## 4H-SiC in P63mc, Cl on C's site next to Sc on Si's site, 4H polytype, charge -1, spin 1/2, on the hexagonal site of C and the quasi-cubic site of Si, about C1 symmetry, nucleus: C with 4 Si at 1.84 to 1.90 Å, 1.84 Å from the atom with the most spin
PBEsol on HSE06 geometries results
isotropic HFCC for ¹³C: 29.5 MHz
anisotropic ¹³C HFC A_aniso (A∥ = A_iso + 2A_aniso): 1.64 MHz
∫(ρ↑ − ρ↓) dV over the atom's Voronoi cell: 0.027 electrons

## cubic diamond (carbon), substitutional gold dopant (Au_C), charge +2, spin 1/2, about C3v symmetry, nucleus: C with 4 C at 1.52 to 1.55 Å, 2.25 Å from the atom with the most spin, mean of 3 alike
PBEsol on HSE06 geometries results
isotropic HFCC for ¹³C: 28.9 MHz
anisotropic ¹³C HFC A_aniso (A∥ = A_iso + 2A_aniso): 4.69 MHz
∫(ρ↑ − ρ↓) dV over the atom's Voronoi cell: 0.036 electrons